According to transition-state theory on optB88-vdW//r2SCAN+rVV10, the reaction O-H* + MoCl5 → O-MoCl4* + HCl at a full inhibitor layer of 2,2,6,6-tetramethyl-3,5-heptanedione (enol) (bound by Hthd + OH* → C11H19O2* + H2O; 1.4 per nm²) on a-SiO2 (4.1 OH/nm²) (1.45 nm² cell, gas at 10 Pa) (remark: not checked against measurements; one patch of a glass that a learned potential made; the reference layer relaxed to a lower form; the slab has a lower form; with estimated vibrations) has a log10 of the net rate per site in s⁻¹, ignoring competing reactions (250 °C) of -4.1, a log10 of the net rate per site in s⁻¹, ignoring competing reactions (400 °C) of -3.6 and a log10 of the net rate per site in s⁻¹, ignoring competing reactions (550 °C) of -3.2. At the transition-state theory on rev-vdW-DF2//r2SCAN+rVV10 level, the reaction Ru(EtCp)(dmpd) → C14H19Ru* + H* (by C-H scission; Ru(EtCp)(dmpd) = (2,4-dimethylpentadienyl)(ethylcyclopentadienyl)ruthenium) at a full inhibitor layer of aniline (bound by aniline → C6H6N* + ½ H2; 1.9 per nm²) on bare Ru(0001) (1.57 nm² cell, gas at 10 Pa) (remark: not checked against measurements; assumes that the H is carried off; with estimated vibrations) shows a log10 of the net rate per site in s⁻¹, ignoring competing reactions (150 °C) of 4.1, a log10 of the net rate per site in s⁻¹, ignoring competing reactions (250 °C) of 3.8 and a log10 of the net rate per site in s⁻¹, ignoring competing reactions (350 °C) of 3.2. At the transition-state theory on r2SCAN+rVV10 level, the reaction F* + HfCl4 → Cl* + HfFCl3 on a-Si3N4 (F: 4.3 nm⁻², NH: 4.3 nm⁻²) (1.16 nm² cell, gas at 10 Pa) (remark: this method missed its lab check on sticking probabilities; its edge-sharing tetrahedra may be unusually reactive; one patch of a glass that a learned potential made; the slab has a lower form) shows a log10 of the net rate per site in s⁻¹, ignoring competing reactions (150 °C) of -3.6, a log10 of the net rate per site in s⁻¹, ignoring competing reactions (250 °C) of -3.1, a log10 of the net rate per site in s⁻¹, ignoring competing reactions (350 °C) of -2.8 and a log10 of the net rate per site in s⁻¹, ignoring competing reactions (450 °C) of -2.5.